DFT results

1. SiOCH model surface of methylated a-SiO2 (2.8 Si-CH3/nm², 1.4 OH/nm²), (tert-butyl)phosphine adsorbed, 1.45 nm² cell: HSE06-D3(BJ)//r2SCAN+rVV10 (remark: not checked against measurements; one patch of a glass that a learned potential made; the slab may have a lower form) energy of molecular adsorption, with negative values meaning bound -0.77 eV